DFT results

Calculations on WMoGeSi3 [P4mm] with DFT (PBEsol) yield a density of states within about 0.2 eV of the Fermi level of 0.124 states/eV per atom.
Calculations on the (10-10) surface of δ-AuSn [P63/mmc] (7.5 Å film) with r2SCAN meta-GGA (remark: doubtful) yield a density of states within about 0.2 eV of the Fermi level of 0.580 states/eV per atom.
With r2SCAN meta-GGA, we obtain for the (111) surface of Ni [Fm-3m] (10.2 Å film) a density of states within about 0.2 eV of the Fermi level of 1.030 states/eV per atom, a spin polarisation near the Fermi level of -71.75 % and a largest spin moment on one atom of 0.792 μB.
With r2SCAN meta-GGA, we obtain for PdNiGeSi [P2_1, no. 4] a density of states within about 0.2 eV of the Fermi level of 0.295 states/eV per atom.
Calculations on MoP2 [C2/m, no. 12] with DFT (PBE) yield a density of states within about 0.2 eV of the Fermi level of 0.219 states/eV per atom.
With revPBE, we obtain for the (110) surface of W2MoSi6 [C2/m] (8.5 Å film) a density of states within about 0.2 eV of the Fermi level of 0.377 states/eV per atom.
With r²SCAN+rVV10, we obtain for NbWSi4 [Cmmm] a density of states within about 0.2 eV of the Fermi level of 0.244 states/eV per atom.
With r2SCAN meta-GGA, we obtain for the (010) surface of TiAl2 [Cmmm] (12.2 Å film) a density of states within about 0.2 eV of the Fermi level of 0.448 states/eV per atom.
Calculations on the (11-20) surface of MoP [P-6m2] (4.9 Å film) with rev-vdW-DF2 (remark: doubtful) yield a density of states within about 0.2 eV of the Fermi level of 0.420 states/eV per atom.
With DFT (PBE), we obtain for RuPtAuCu (110) [Pmm2, no. 25] (6.7 Å thick film) a density of states within about 0.2 eV of the Fermi level of 1.155 states/eV per atom, a spin polarisation near the Fermi level of -1.86 % and a largest spin moment on one atom of 0.770 μB.
Calculations on a thin (100)-oriented layer of MgAg3 (slab thickness of about 8 Å) with revPBE (remark: doubtful) yield a density of states within about 0.2 eV of the Fermi level of 0.320 states/eV per atom.
With DFT (PBEsol), we obtain for SnC (001) [Pnnm, no. 58] (7.1 Å thick film) a density of states within about 0.2 eV of the Fermi level of 0.275 states/eV per atom.